formula; space group; system; theory; remark; result
trirutile nickel tantalate; -; (001) surface, d_slab = 4.5 Å; r2SCAN; -; EA 7.1 eV
Mg3HfCo8; P3m1; neutral magnesium antisite on the cobalt site (site 4 of 4), pure-element reservoirs, 36-atom supercell; SevenNet-0 (machine-learned potential); -; defect formation enthalpy ΔHf 0.8 eV
MgCd6HgTe8; P1; neutral missing cadmium atom (site 1 of 6), 32-site supercell; r²SCAN+D3(BJ); -; "computed largest gap near EF 1.101 eV; computed HOMO-LUMO energy gap ΔEHL 0.000 eV"
LiVSe2; R3m; (11-20) surface, d_slab = 6.7 Å; PBEsol; -; EA 4.8 eV
Mg2Sc6N; Fm-3m; (111) surface, d_slab = 20.9 Å; GAM; -; vacuum work function 3.9 eV
Nb7WCo16; P-43m; -; SevenNet-l3i5 (machine-learned potential); -; "modulus of rigidity (Hill average) 64.70 GPa; E_Hill 176.7 GPa; ω_max(Γ) of the simulation cell 330.6 cm-1; Poisson's ratio (Voigt–Reuss–Hill average) 0.365; longitudinal wave speed cL in a polycrystal 5.613 km s⁻¹; transverse wave speed cT in a polycrystalline solid 2.587 km s⁻¹"
Sc2ZrN2; R-3m; (11-20) surface, d_slab = 6.4 Å; HSE06; doubtful: it includes the strain energy of another functional's geometry; surface energy 2.1 J m-2
Tl2Po; P3; Sb substituting for Po (site 1 of 3), 16.7% Sb; HSE06; -; computed HOMO-LUMO energy gap ΔEHL 0.000 eV